First-principles data

A neutral N atom on Si's site in H-saturated Si(001)-(2×1) with in-plane strain ε$_{xx}$ = ε$_{yy}$ = −3.0% (calculated in a cell of 2.22 square nanometers) was studied in HSE06-D3(BJ)//r2SCAN+rVV10 (remark: r2SCAN+rVV10 missed its lab check; includes a rearrangement of the surface), where its layer-9-to-layer-3 segregation energy at a between-row site, negative for favourable segregation equals 0.26 eV, its surface segregation energy from the 9th to the 3rd atomic layer (below a dimer row), negative if favored equals -0.56 eV, its E$_{seg}$(9→4, between dimer rows), negative if favourable equals 0.16 eV and its segregation energy from the ninth atomic layer to the sixth atomic layer, negative if favorable equals 0.01 eV.

A neutral N atom on Ge's site in 2×1-reconstructed clean Ge(001) surface at −3.0% biaxial in-plane strain (cell cross-section 1.20 nm² parallel to the surface) was studied in rev-vdW-DF2//r2SCAN+rVV10 (remark: r2SCAN+rVV10 missed its lab check; its electronic state is in doubt; may include the trapping of the dopant's carrier), where its ΔE(9→3) between dimer rows, negative when favorable equals 0.03 eV.

A neutral S atom on Ge's site in chlorine-terminated Ge(001)-2×1 surface (cell cross-section 1.28 nm² parallel to the surface) was studied in RPBE//r2SCAN+rVV10 (remark: r2SCAN+rVV10 missed its lab check; includes a rearrangement of the surface), where its ΔE(9→3) between dimer rows, negative when favorable equals -0.27 eV and its segregation energy to the 3rd atomic layer from the 9th, under a dimer row (negative = energetically favored) equals -0.71 eV.

Within rev-vdW-DF2//r2SCAN+rVV10, a neutral Te atom on Ge's site in 2×1-reconstructed clean Ge(001) surface at −3.0% biaxial in-plane strain (cell cross-section 1.20 nm² parallel to the surface) (remark: r2SCAN+rVV10 missed its lab check; its electronic state is in doubt; may include the trapping of the dopant's carrier) is found to have a ΔE(9→3) between dimer rows, negative when favorable of -0.77 eV.